Computed values

## YInBr6 [C2]
LDA (VWN) results
remark: doubtful: it includes the strain energy of another functional's geometry
E_mix (ref. InBr3 and YBr3, both C2/m): 14.65 meV atom⁻¹